Computed values

PBE run on tetragonal Sc2MgCo2 (P4/mbm, No. 127) finished: density = 4.60 g/cm³, energy above competing phases = 90 meV/atom, cohesive energy = 4.15 eV/atom, states at Fermi level = 0.51 per eV per atom
PBE run on tetragonal lithium tetraiodoindate (LiInI4) (I-4, No. 82) finished: density = 3.65 g/cm³, energy above competing phases = -23 meV/atom, cohesive energy = 2.30 eV/atom
r²SCAN run on tetragonal Ba4CaGaBi2 (I4/mcm, No. 140), spin-paired calculation finished: density = 5.54 g/cm³, cohesive energy = 3.08 eV/atom, states at Fermi level = 0.096 per eV per atom
r²SCAN run on LuCu3S3 (R-3) finished: density = 6.45 g/cm³, energy above competing phases = 7 meV/atom, cohesive energy = 4.52 eV/atom [observed: LuCu3S3 (trigonal, P-3): density = 6.44 g/cm³ (direct density measurement)]
r²SCAN run on tetragonal Mn2Ir4ZnGa (P4/mmm, No. 123) finished: density = 15.33 g/cm³, energy above competing phases = 11 meV/atom, cohesive energy = 5.34 eV/atom, states at Fermi level = 0.47 per eV per atom
r²SCAN run on monoclinic Zr2AlSi (P21/m, No. 11), spin-paired calculation finished: density = 5.24 g/cm³, cohesive energy = 5.69 eV/atom, states at Fermi level = 0.46 per eV per atom
r²SCAN run on ZnFe4S5 (P4/n) finished: density = 3.72 g/cm³, cohesive energy = 4.02 eV/atom
r²SCAN+U run on monoclinic AgCrF3 (C2/c, No. 15) finished: density = 5.33 g/cm³, energy above competing phases = 355 meV/atom
r²SCAN run on Li4CuCl5 (C2/m) finished: density = 2.68 g/cm³, energy above competing phases = 45 meV/atom, cohesive energy = 3.40 eV/atom
r²SCAN run on monoclinic SnTc2O6 (C2/m, No. 12) finished: density = 6.88 g/cm³, energy above competing phases = 41 meV/atom, cohesive energy = 5.34 eV/atom
r²SCAN run on rhombohedral Na2MgIn2S5 (R3m, No. 160) finished: density = 3.71 g/cm³, energy above competing phases = 30 meV/atom, cohesive energy = 3.53 eV/atom
PBE run on Y2GeI2 (P-3m1) finished: density = 4.65 g/cm³, energy above competing phases = -46 meV/atom, cohesive energy = 4.21 eV/atom
r²SCAN+rVV10 run on monoclinic RbAuBr3Cl (P21, No. 4) finished: density = 4.95 g/cm³, energy above competing phases = -7 meV/atom, cohesive energy = 2.68 eV/atom [observed: RbAuBr3Cl (phase not stated): density = 4.7 g/cm³ (pycnometry)]
r²SCAN run on trigonal Li4CrS2Br3 (P-3m1, No. 164) finished: density = 3.52 g/cm³, energy above competing phases = 39 meV/atom, cohesive energy = 3.50 eV/atom
r²SCAN run on hexagonal CsTiBr3 (P63/mmc, No. 194) finished: density = 4.26 g/cm³, energy above competing phases = -50 meV/atom, cohesive energy = 3.58 eV/atom
r²SCAN+rVV10 run on TlHgOF (P21/m) finished: density = 9.76 g/cm³, energy above competing phases = 67 meV/atom, cohesive energy = 2.81 eV/atom
r²SCAN+rVV10 run on monoclinic Si4BiAs5 (Cm, No. 8) finished: density = 4.58 g/cm³, energy above competing phases = 51 meV/atom, cohesive energy = 3.76 eV/atom
r²SCAN+rVV10 run on orthorhombic ReOCl2 (Immm, No. 71) finished: density = 6.13 g/cm³, energy above competing phases = 73 meV/atom, cohesive energy = 4.50 eV/atom, states at Fermi level = 0.42 per eV per atom
PBE run on Rb2CuVS4 (Fddd) finished: density = 3.08 g/cm³, energy above competing phases = 11 meV/atom, cohesive energy = 3.88 eV/atom
r²SCAN run on hexagonal CsCaBi (P63/mmc, No. 194) finished: density = 4.32 g/cm³, energy above competing phases = 222 meV/atom, cohesive energy = 2.38 eV/atom
r²SCAN run on tetragonal ThFe2P2 (I4/mmm, No. 139) finished: density = 8.79 g/cm³, energy above competing phases = 40 meV/atom, cohesive energy = 5.27 eV/atom, states at Fermi level = 0.40 per eV per atom
r²SCAN run on rhombohedral Ce3NpO8 (R-3m, No. 166) finished: density = 8.13 g/cm³, energy above competing phases = 1 meV/atom, cohesive energy = 6.96 eV/atom
r²SCAN+rVV10 run on orthorhombic SrCa2Br6 (Pbcn, No. 60) finished: density = 3.70 g/cm³, energy above competing phases = 16 meV/atom, cohesive energy = 4.01 eV/atom
r²SCAN run on IrB2 (P63/mmc) finished: density = 12.47 g/cm³, energy above competing phases = 110 meV/atom, cohesive energy = 6.56 eV/atom, states at Fermi level = 0.36 per eV per atom
r²SCAN+rVV10 run on tetragonal ZrNi2Si2 (I4/mmm, No. 139) finished: density = 6.53 g/cm³, energy above competing phases = -47 meV/atom, cohesive energy = 5.94 eV/atom, states at Fermi level = 0.51 per eV per atom
PBE run on cubic YCu4In (F-43m, No. 216) finished: density = 7.96 g/cm³, energy above competing phases = -29 meV/atom, cohesive energy = 3.72 eV/atom, states at Fermi level = 0.05 per eV per atom
r²SCAN run on trigonal Th2O2Se (P-3m1, No. 164) finished: density = 9.64 g/cm³, cohesive energy = 7.17 eV/atom, states at Fermi level = 0.258 per eV per atom
r²SCAN run on tetragonal CsMgBi (P4/nmm, No. 129) finished: density = 5.26 g/cm³, cohesive energy = 2.19 eV/atom
r²SCAN+rVV10 run on β-titanium trichloride (P63/mcm, No. 193) finished: density = 2.69 g/cm³, energy above competing phases = -71 meV/atom, cohesive energy = 4.19 eV/atom [observed: TiCl3 (hexagonal): density = 2.64 g/cm³ (298 K); TiCl3 (phase not stated): cohesive energy = 3.93 eV per atom (heats of formation)]
r²SCAN+rVV10 run on triclinic Al3O4F (P-1, No. 2) finished: density = 3.83 g/cm³, energy above competing phases = 26 meV/atom, cohesive energy = 6.37 eV/atom
r²SCAN run on tetragonal KCu4SnSe4 (P4/mmm, No. 123) finished: density = 5.92 g/cm³, energy above competing phases = 85 meV/atom, cohesive energy = 3.38 eV/atom, states at Fermi level = 0.49 per eV per atom
r²SCAN run on ZnAs (Pbca) finished: density = 6.00 g/cm³, energy above competing phases = 23 meV/atom, cohesive energy = 2.37 eV/atom